Calculated properties

r²SCAN predicts that Re substituting for Mo at the Σ5 (310)[001] symmetric tilt grain boundary in bcc Mo (one Re atom per 0.31 nm² of boundary, pulled along its normal at 0 K with the lateral lattice held, 52-site bicrystal 5.2 Å across at its narrowest with boundaries 13 Å apart, strain counted from the clean bicrystal's length, tension positive) (remark: not fully relaxed) has a normal stress (at 18% strain) of 16.5 GPa.
HSE06 on r2SCAN geometries gives a Ga atom (bonded to 4 O at 1.82 to 1.89 Å) in amorphous In-Ga-O with In:Ga = 1:2 (defect-free quenched configuration #4) (remark: such values missed their lab check; a learned potential made the glass) a quadrupole coupling C_Q of ⁷¹Ga of -13.7 MHz.
HSE06 on r2SCAN geometries predicts that a Ga atom (bonded to 4 O; 3.74 Å from the defect) at an O vacancy holding one H (charge +1; as H on metal; the missing O was bonded to 2 Ga and 1 Zn; nearest metals Ga at 1.9 Å, Ga at 1.9 Å, Zn at 2.3 Å, Zn at 3.6 Å and Zn at 3.7 Å) in amorphous phase of In-Ga-Zn-O with 1:4:1 cation stoichiometry (remark: such values missed their lab check; a learned potential made the glass) has a quadrupole coupling C_Q of ⁷¹Ga of 22.8 MHz.
HSE06-D3(BJ)//r2SCAN+rVV10 gives the reaction BCl2* → BCl* + Cl* (decomposition of an adsorbed fragment; the group's Cl moves to a surface Si atom that is two bonds from its site, and its B atom bonds to a surface Ge atom that is two bonds from its site) at the two atoms of one dimer (Si-BCl2 and Si-Cl) on otherwise clean Si0.5Ge0.5(001)-2×1, strained to the lattice of Si (−2.0%) (2.36 nm² cell) (remark: not checked against measurements; one random arrangement of the alloy) a reaction energy (to the product, at the best site found) of -0.06 eV.
HSE06 on r2SCAN geometries gives an O atom (bonded to 3 Ga at 1.84 to 2.04 Å) in Ga2O3 with an amorphous structure (defect-free quenched configuration #5) (remark: such values missed their lab check; a learned potential made the glass) a quadrupole coupling C_Q of ¹⁷O of 5.77 MHz.
ωB97X-D3(BJ) predicts that the transition state of the gas-phase protolysis YCp3 + CH3OH → Y(CH3O)Cp2 + CpH (on the singlet potential energy surface) has a Y-C distance (breaking bond) of 2.74 Å, a Y-C Mayer bond order (breaking bond) of 0.60, a H-O distance (breaking bond) of 1.35 Å, a H-O Mayer bond order (breaking bond) of 0.30, a Y-O distance (forming bond) of 2.19 Å and a Y-O Mayer bond order (forming bond) of 0.54.
HSE06 on r2SCAN geometries predicts that an O atom (bonded to 1 In and 2 Ga; to 2 In and 2 Ga without the defect; 2.17 Å from the defect) at an O vacancy (charge 0; the missing O was bonded to 2 In and 2 Ga; nearest metals In at 1.9 Å, Ga at 1.9 Å, Ga at 2.4 Å, In at 2.4 Å and In at 3.6 Å) in amorphous phase of In-Ga-Zn-O with 2:3:1 cation stoichiometry (remark: such values missed their lab check; a learned potential made the glass) has a quadrupole coupling C_Q of ¹⁷O of 5.68 MHz.
r2SCAN+rVV10 gives a free-standing rutile (P42/mnm) GeO2(110) slab with 6 cation layers (2×1 cell with bare faces: 1 Hf substituted for Ge, 36 Å² cell, dopants in the central layers) (remark: not checked against measurements) a mean change on doping in the bond vectors of cation layer 1 (counted from the surface, mean of both faces) of 0.01 Å, a mean change on doping in the bond vectors of cation layer 2 (counted from the surface, mean of both faces) of 0.01 Å and a mean change on doping in the bond vectors of cation layer 3 (counted from the surface, mean of both faces) of 0.06 Å.
r²SCAN gives layered hexagonal (held flat) Al0.75Sc0.25N with Ca on 4.17% of the cation sites and Hf on 4.17% of the cation sites (stress-free, one quasi-random Al32Sc12Hf2Ca2N48 cell) (remark: not checked against measurements) an energy relative to the wurtzite phase of 106.2 meV per formula unit.
harmonic transition-state theory on r2SCAN+rVV10//rev-vdW-DF2 predicts that the reaction Ru(Me-amd)2(CO)2* → Ru(Me-amd)(CO)2* + Me-amd* on Ru(10-15) precovered with 10.6 B per nm² (1.69 nm² cell, Me-amd: N,N'-dimethylacetamidinate) (remark: the same calculation in rev-vdW-DF2 missed its lab check on clean surfaces' barriers; the surface itself rearranges; a bond is so stretched that an adsorbate may be little more than its pieces; the search may have missed a lower arrangement of the layer; only an estimate, as no saddle converged; may be too fast, as any rise to the separated fragments isn't counted) has a log10 of the forward rate constant in s⁻¹ (200 °C) of 9.6, a log10 of the forward rate constant in s⁻¹ (300 °C) of 10.1 and a log10 of the forward rate constant in s⁻¹ (400 °C) of 10.4.
HISS predicts that Cl on N's site in wurtzite AlN (P63mc) (net spin 1 μB at charge +1 and 0 μB at charge 0, in a metastable form at charge 0) has a mass-weighted displacement ΔQ between the charge states (+1/0) of 1.50 amu^½ Å and a largest displacement of an atom between the charge states (+1/0) of 0.14 Å.
ωB97M-V/SMD//B3LYP-D4 with 12 explicit outer waters gives the reaction [Ti(H2O)6]³⁺ + C2O4²⁻ ⇌ [Ti(C2O4)(H2O)4]⁺ + 2 H2O in aqueous solution (ligand, in any protonation state: oxalate) (remark: this method missed its lab check; the method's mean absolute error on like measurements is 2.5 log units) a log10 of the binding constant at 25 °C of 9.6 and a standard Gibbs energy of reaction at 25 °C of -54.9 kJ/mol.
harmonic transition-state theory on rev-vdW-DF2 predicts that the reaction Ru(C6H6)(chd)* → Ru(cyclo[CCHCHCHCHCH])(chd)* + H* on Al-terminated RuAl(100) precovered with 16.1 H per nm² (1.61 nm² cell, chd: 1,3-cyclohexadiene) (remark: this method missed its lab check on clean surfaces' barriers; the barrier may be too high, as the path starts above the reactants' lowest state; any barrier to entering the layer is left out; may be too fast, as any rise to the separated fragments isn't counted) has a log10 of the reaction probability per collision from the gas (300 °C, if the layer doesn't block it) of -2.5.
LAK ΔSCF on r2SCAN geometries gives an O atom (neighbours In at 2.04 Å (which has 5 O), In at 2.07 Å (5 O), In at 2.10 Å (5 O); 2.58 Å from the defect) at an O vacancy (charge +2; the missing O was bonded to 3 In and 1 Ga; nearest metals In at 2.4 Å, In at 2.5 Å, Ga at 2.7 Å, In at 2.7 Å and Ga at 3.2 Å) in amorphous In-Ga oxide (In:Ga = 1:1) (remark: not checked against measurements; a learned potential made the glass; the structure isn't a minimum in HSE06; without the cell's charged background, about 0.2 eV higher per unit of positive charge) a core-level O 1s binding-energy shift (relative to its element's mean in the defect-free film) of -0.16 eV.
RPBE on rescaled rev-vdW-DF2 geometries gives substitutional Sc on the Si site 4.5 Å below the Mo/Si-terminated (110) surface of tetragonal MoSi2 (remark: the same calculation in rev-vdW-DF2 missed its lab check on pure metals) a substitution energy (Sc taken from solid Sc, Si returned to solid Si) of 1.25 eV.
HSE06 ΔSCF on r2SCAN geometries gives an In atom (neighbours O at 2.09, 2.13, 2.18 and 2.24 Å; H at 1.79 Å; nearest metal Ga at 2.99 Å; 1.79 Å from the defect) at an O vacancy holding two H (charge 0; as two H on metals; the missing O was bonded to 2 In, 1 Ga and 1 Zn; nearest metals In at 2.0 Å, Ga at 2.3 Å, Zn at 2.6 Å, In at 2.6 Å and Zn at 3.5 Å) in a-InGaZnO4 (low density, 4.75 g/cc) (remark: not checked against measurements; a learned potential made the glass; includes a lasting rearrangement of the glass) a core-level In 3d binding-energy shift (relative to its element's mean in the defect-free film) of 0.31 eV.
PBEsol gives Si at the coincidence interface of Ir(111) with Ti(0001) (one solute atom per 1.02 nm², matched at 16:13 surface cells, rotated by 13.9°, Ti strained by 2.7% and 2.7%) (remark: not checked against measurements; an idealized interface, with no sites tried inside the Ti; the interface's composition is only metastable; a lower structure may exist) a segregation energy from a substitutional site in bulk Ir (negative if bound) (most stable site) of -0.20 eV.
CCSD(T)//ωB97X-D3(BJ) gives the gas-phase dissociation Nb(OMe)3 → Nb(OMe)2 + OCH3 (remark: not checked against measurements) a bond dissociation energy at 0 K of 4.28 eV.
r2SCAN+rVV10 gives a Si atom (in Cl3Si; bonded to 3 Cl, and to Si of the surface) of the adsorbed product of the step SiCl3* → SiCl2* + Cl* (earlier: Si2Cl6 dissociates at its bond to SiCl3; SiCl3 = trichlorosilyl) on Si(100)-p(2×2) (clean, buckled dimers) (at a coverage of 0.85/nm²) (remark: the product may have lower forms) a shortest bond length Si-Cl of 2.03 Å, a longest bond length Si-Cl of 2.07 Å, a bond length Si-Si (to the surface) of 2.36 Å and a height above the adsorbate-free surface's top heavy atom of 1.7 Å.
RPBE gives Zn at the metal/ceramic-type coincidence boundary joining Ir(111) to the Si-terminated (111) face of 3C-SiC (one impurity atom per 0.77 nm², near-coincidence match of 4:3 surface cells, in-plane rotation 30°, misfit accommodated by straining SiC 1.9% and 1.9%) (remark: the same calculation in r2SCAN missed its lab check; an idealized interface, with no sites tried inside the SiC; the conductor would break within itself first) a Rice-Wang change in the work of separation per solute atom (negative if embrittling) (solute on the Ir fracture surface) of -0.16 eV.
r2SCAN on HSE06 geometries predicts that a defect pair of gallium at the aluminum position and nitrogen at the oxygen position in α-alumina (R-3c) (charge 0, spin 1/2, about C1 symmetry, nucleus: Al with 5 O at 1.84 to 2.02 Å and 1 N at 2.03 Å, 2.03 Å from the atom with the most spin) has a quadrupole coupling eQVzz/h of ²⁷Al of -2.77 MHz and a net spin on the atom (in its Voronoi cell) of 0.009 electrons.
RPBE on r2SCAN geometries gives interstitially incorporated In in amorphous Pd80Si20 (geometry-optimized from the largest cavities, site average) (remark: not checked against measurements; a learned potential made the glass) a solution energy (against bulk In) of -0.46 eV and a solution energy at the easiest hop's saddle (against bulk In) of 0.36 eV.
r²SCAN predicts that As on Ti's site at the I2 stacking fault on (0001) in Ti (P63/mmc) (remark: this method probably overstates the magnetism) has a magnetic moment of As (on the site nearest the fault plane) of 0.00 μB.
one-shot HSE06 on r2SCAN+rVV10 orbitals and geometries predicts that a free-standing rutile (P42/mnm) TiO2(110) slab with 6 cation layers (2×1 cell, bare, 1 Ce_Ti per 38 Å² cell, dopants in the outermost cation layer) (remark: not checked against measurements; one-shot gaps come out too wide in this compound; the k-mesh can miss a band edge) has an electron affinity (face near the dopants) of 2.73 eV, an electron affinity (far face) of 4.50 eV and a computed band gap (counting any surface states) of 3.82 eV.
r2SCAN+rVV10 + transition-state theory with a kT/h prefactor predicts that the Si dangling bond with one back bond each to Ge, O and Si near the SiO2/Si0.5Ge0.5(001) interface (Si0.5Ge0.5 strained to Si) (0.7 Å into the Si0.5Ge0.5 from interface 2, total charge 0, reaction: Si-H + H2O → Si-OH + H2) (remark: one path at one site in one model; an end point may not be fully relaxed; not checked against measurements) has a log10 of the zero-point-corrected forward rate per second (at 125 °C) of -4.2, a log10 of the zero-point-corrected forward rate per second (at 400 °C) of 3.0, a log10 of the zero-point-corrected reverse rate per second (at 125 °C) of -5.0 and a log10 of the zero-point-corrected reverse rate per second (at 400 °C) of 2.6.
HSE06 on r2SCAN geometries predicts that an O atom (bonded to 1 In and 2 Ga; 3.72 Å from the defect) at interstitial H (charge -1; as a hydroxyl; nearest metals Ga at 2.5 Å, Ga at 2.6 Å, Ga at 2.8 Å, Ga at 3.0 Å and Ga at 3.2 Å) in amorphous In-Ga-O with In:Ga = 1:5 (remark: such values missed their lab check; a learned potential made the glass; metals trap two of the electrons, and in HSE06 such forms are almost never as stable as charge +1; includes a lasting rearrangement of the glass) has a quadrupole coupling C_Q of ¹⁷O of 5.86 MHz.
HSE06 gives an interfacial N dangling bond backed by three Ga, with F added, in HfO2/GaN(0001) (1.2 Å inside GaN from interface 2, HfO2/GaN on the (000-1) N face) (remark: one site in one model; the site was built around H, so may be tight; a lower structure may be missing; the passivant also bonds to other atoms; not checked against measurements) a binding energy (positive if bound) relative to a free F atom (charge 0 before and after) of 2.24 eV and a binding energy (positive if bound) relative to a free F atom (Fermi level at the VBM of GaN) of 2.24 eV.
HSE06 ΔSCF on r2SCAN+rVV10 geometries predicts that a C atom (bonded to 3 H and C; C-C 1.48 Å) of intact adsorbed acetylacetone (enol) on hydroxyl-covered m-HfO2(-111) with terminal OH at 2.3/nm², bridging OH at 2.3/nm² and H2O at 2.3/nm² (at a coverage of 0.76/nm²) (remark: its lab check passed, but had no case like this; at best metastable, as a reacted form is lower) has a core-level C 1s binding energy (from the vacuum level of the adsorbate-free surface, calibrated to one measured line) of 291.53 eV.
RPBE on rescaled rev-vdW-DF2 geometries predicts that oxygen in-diffusion at the stepped Ir(211) surface (most weakly bound O adatom at a coverage of 15.1 atoms/nm² (11 per cell), the rest remaining adsorbed, from its most stable surface site to its most stable subsurface site within 2.15 Å of the surface) (remark: not checked against measurements) has an overall barrier (without zero-point energy) of 2.36 eV.
DD-PBE0 on HSE06 geometries gives La on Zr's site next to Nb on Zr's site in monoclinic ZrO2 (P21/c) (charge -1, spin 1/2, about C1 symmetry, nucleus: Nb with 7 O at 1.98 to 2.29 Å, part of the defect and with the most spin) (remark: transition-metal guests' couplings missed their lab check; the orbital term is left out, and may be large) an axial ⁹³Nb hyperfine coupling b (A∥ = a + 2b) of -96.7 MHz.
r²SCAN gives cubic SrTiO3:Cl (Pm-3m) with Cl_O on 1.23% of O sites, 6.2×10²⁰ cm⁻³ (neutral dopants in a periodic supercell, undoped r2SCAN lattice parameters, without SOC) (remark: the same calculation in HSE06 missed its lab check; forms that distort the whole host were lower) a computed change in the band gap (undoped host with as many electrons in jellium) of 0.052 eV, an optical effective mass (undoped host with as many electrons in jellium) of 0.717 m_e and a unscreened plasma energy (undoped host with as many electrons in jellium) of 1.09 eV.
rev-vdW-DF2//r2SCAN+rVV10 gives initially bare NbN(100), after replacing 5.2 N per nm² by 3 Cl each (0.78 nm² cell) (remark: a rebuilt layer, which a real surface needn't reach; the slab may be too thin) a work function of 5.55 eV and a change in work function from the unmodified surface of 1.99 eV.